DFT results

crystal  space group  system  method  remark  E − E(most stable step site) [eV]
Cu  Fm-3m  adsorbed atomic F on the (111) surface, unreconstructed, with the B step (close-packed, with a triangular microfacet), on the vicinal (332) surface with terraces 11.7 Å wide, one F per 7.6 Å of step, with F at the step, bonded to 1 Cu of the step's edge  PBEsol  not checked against measurements; on a coarse k-mesh; may be a saddle  0.51
Pt  Fm$\bar{3}$m  atomic hydrogen adsorbed on the (111) surface, stepped (557) surface, unreconstructed, close-packed {100}-faceted steps, 13.6 Å terraces, H adsorbed every 8.3 Å along the step, coordinated to 1 step-edge Pt  PBEsol  not checked against measurements; on a coarse k-mesh; may be a saddle  0.19
Ni  Fm$\bar{3}$m  atomic sulfur adsorbed on the (111) surface, non-reconstructed (332) vicinal, 11.3 Å terraces separated by close-packed type-B steps with triangular microfacets, S occupying fcc step sites 7.3 Å apart along the step, each binding 2 Ni on the step edge and 1 in the terrace  PBEsol  not checked against measurements; on a coarse k-mesh; may be a saddle  0.31